Calculated properties

Calculations on La2AgSi3 (space group Imm2) with r2SCAN yield a states at the Fermi level per eV per atom of its element (La 5d) of 0.79, a states at the Fermi level per eV per atom of its element (La 4f) of 0.080, a states at the Fermi level per eV per atom of its element (Ag 4d) of 0.049 and a states at the Fermi level per eV per atom of its element (Si 3p) of 0.21. With r2SCAN, we obtain for monoclinic Sc5NbGa6 (space group C2/m) a volume of 18.1 Å³ per atom. Calculations on tetragonal La4Zn3Sb8 (space group I-42m) with r2SCAN+rVV10 yield an electrons per atom (filled shells, Sb 5s) of 1.6, a band centre from the Fermi level (filled shells, Sb 5s) of -9.64 eV, an electrons per atom (filled shells, Sb 5p) of 3.7 and a band centre from the Fermi level (filled shells, Sb 5p) of -2.98 eV. With r2SCAN, we obtain for Ca2PdZn5 (space group Cmcm) a plasma frequency of 4.17 eV, a rms Fermi velocity of 5.52 ×10⁵ m/s, a resistivity times mean free path of 16.9 ×10⁻¹⁶ Ω m², a lowest plasma frequency of 3.81 eV, a highest plasma frequency of 4.42 eV and a resistivity times mean free path along best axis of 15.0 ×10⁻¹⁶ Ω m².